DFT results

We ran DFT (r2SCAN) on Hf0.5Zr0.5O2 in the polar orthorhombic Pca2_1 structure with Al replacing 6.25% and Ge replacing 3.12% of the cations, charge-balanced by vacancies on 1.56% of the O sites (fully relaxed, one Zr15Hf14Al2GeO63 special quasirandom structure (SQS), single-domain, x_1 along the long axis and x_3 along P, with P referenced to fluorite) (remark: not checked against measurements) and found that its piezoelectric stress constant e33 is -1.50 C/m2, its piezoelectric stress constant e31 is -2.24 C/m2, its piezoelectric stress constant e32 is -1.73 C/m2, its piezoelectric stress constant e15 is -0.33 C/m2 and its piezoelectric stress constant e24 is 0.91 C/m2.

We ran r2SCAN+rVV10 on the reaction Si-O + H2O → Si-OH + H-O of one molecule with one Si-O bond in organosilicate glass (SiCOH) with CH3/Si = 1 (Si22C22O33H66 model) (at one 1.63 Å bond picked as typical, with the attacked Si bonded to 3 O and 1 C, and the leaving O to 2 Si at an angle of 148° to the bond, before the molecule comes) (remark: the glass is a bond-switching model) and found that its QTAIM charge of the attacked Si center is 3.15 e and its q_Bader(leaving O) is -1.65 e.

When the gas-phase dissociative ionization e⁻ + thd → (CH3)3CCCHC(O)C(CH3)3 + O⁺ + 2 e⁻ (parent molecule: the neutral radical of the 2,2,6,6-tetramethyl-3,5-heptanedionato ligand) is calculated with PBE0-D3(BJ)//ωB97X-D3(BJ) (remark: not checked against measurements), the 0 K thermochemical limit for the reaction is 19.14 eV.

When Ni_Ga in gallium(III) nitride (spin magnetic moments of 3 and 2 μB in charge states 0 and -1, respectively) is calculated with HISS (remark: such values missed their lab check), the emission FWHM at 0 K for electron capture in charge state 0 is 0.49 eV and the emission bandwidth at 0 K for hole capture by a center of charge -1 is 0.46 eV.

When Ar/V_C-graphene (one Ar atom, single vacancy, free-standing sheet) is calculated with transition-state theory on rev-vdW-DF2 on r2SCAN+rVV10 geometries (remark: not checked against measurements; rough, by a factor of ten or more; no tunnelling), the log10 of the through-sheet barrier-crossing rate (s⁻¹ per pore, from the gas phase at 1 bar, 25 °C) is -142.1 and the log10 of the through-sheet barrier-crossing rate (s⁻¹ per pore, from the gas phase at 1 bar, 400 °C) is -59.7.

We ran ωB97M-V//ωB97X-D3(BJ) on the gas-phase dissociative ionization e⁻ + disilazane → NSi2H6 + H⁺ + 2 e⁻ (remark: not checked against measurements) and found that its 0 K thermochemical limit for the reaction is 18.11 eV.

We ran DFT (r2SCAN) on a Si dangling bond (backed by two Ge and one O) with added F near the interface of HfO2/SiO2 on Si0.75Ge0.25(001) strained to Si (0.4 Å inside Si0.75Ge0.25 from its lower (001) interface with SiO2 (interface 4)) (remark: one site in one model; the site was built around H, so may be tight; a lower structure may be missing; not checked against measurements) and found that its binding energy (positive if bound) relative to interstitial F 6.5 Å into the Si0.75Ge0.25 (Fermi level at the VBM of Si0.75Ge0.25) is 3.30 eV, its binding energy (positive if bound) relative to interstitial F 6.5 Å into the Si0.75Ge0.25 (Fermi level at mid-gap of Si0.75Ge0.25) is 3.58 eV and its binding energy (positive if bound) relative to interstitial F 6.5 Å into the Si0.75Ge0.25 (Fermi level at the CBM of Si0.75Ge0.25) is 3.43 eV.

When SiCl3OH on Si-terminated h-MoSi2(10-11) is calculated with detailed balance with unit sticking on optB88-vdW//rev-vdW-DF2 (remark: the same calculation in rev-vdW-DF2 missed its lab check on binding energies), the log10 of the rate constant for desorption in s⁻¹ at 200 °C is 10.3, the log10 of the rate constant for desorption in s⁻¹ at 300 °C is 11.4 and the log10 of the rate constant for desorption in s⁻¹ at 400 °C is 12.1.

When a P4mm PbTiO3(001) slab between two SrO-terminated SrRuO3(001) electrodes held at the same potential (17 cation planes thick, ending in TiO2, cubic perovskite SrRuO3 strained to fit the film, abrupt single-domain model, with Al in place of all the outermost cations at its top interface, polarized toward the top interface, reached by spontaneous reversal from the opposite polarity) is calculated with LDA on r2SCAN+rVV10 geometries (remark: the same calculation in HSE06 missed its lab check; sensitive to spin; carriers spilled into the film in r2SCAN+rVV10, so barriers and fields reflect a pinned band edge, not the interface), the Φ_n (P pointing away from the interface) is 1.58 eV, the φ_Bn at the interface where P points from the film into the electrode is 0.69 eV, the hole barrier Φ_h at the interface with negative bound polarization charge is 0.02 eV and the φ_Bp at the interface where P points from the film into the electrode is 0.91 eV.

We ran r2SCAN with HSE06 band edges on Hf_Si in sinoite (disilicon dinitride oxide) (remark: such peaks were too low in GaN) and found that its E_em (radiative h⁺ capture, initial charge -2) is 2.74 eV.

When the reaction O-H* + Hf(NMe2)4 → O-Hf(NMe2)3* + HNMe2 (Hf(NMe2)4 = tetrakis(dimethylamido)hafnium) at a full inhibitor layer of butanal (bound by butanal + H* → C4H9O*; 3.0 per nm²) on hydroxylated monoclinic ZrO2 (-111) surface with a bridging OH density of 4.5 nm⁻² (surface cell area 1.33 nm², p = 10 Pa) is calculated with transition-state theory on ωB97M-V//r2SCAN+rVV10 (remark: not checked against measurements; an unconfirmed saddle; the separated products may be too high; with estimated vibrations), the lg(r_net / s⁻¹) per site, competing pathways excluded, T = 150 °C is -9.9, the lg(r_net / s⁻¹) per site, competing pathways excluded, T = 250 °C is -9.4 and the lg(r_net / s⁻¹) per site, competing pathways excluded, T = 350 °C is -9.1.

We ran B2GP-PLYP-D3(BJ)//ωB97X-D3(BJ) on gaseous Sn(OH)(acac) (name: (acetylacetonato)(hydroxo)tin) (remark: not checked against measurements) and found that its VIE is 9.02 eV, its adiabatic ionization potential is 8.17 eV, its EA (vertical) is 0.06 eV, its AEA is 0.49 eV and its VDE (anion) is 0.86 eV.